Simulation summary

Q: What does HSE06 hybrid DFT give for the Ga_Al-Cu_i complex in alpha-Al2O3 (charge +2, spin 1/2, about C1 symmetry, nucleus: Cu with 6 O at 1.90 to 2.04 Å and 2 Al at 2.24 to 2.25 Å, part of the defect and with the most spin) (remark: not checked against measurements)?
A: The quadrupole coupling eQVzz/h of ⁶³Cu is -122 MHz and the field-gradient asymmetry η is 0.50.

Q: What does PBEsol on HSE06 geometries give for a Cu_Ga center in GaP (charge 0, spin 1, about C3v symmetry, nucleus: Cu with 4 P at 2.27 to 2.32 Å, part of the defect and with the most spin) (remark: not checked against measurements; sensitive to the k-mesh; rough, as it's sensitive to the k-mesh)?
A: The quadrupole coupling eQVzz/h of ⁶³Cu is 33.1 MHz.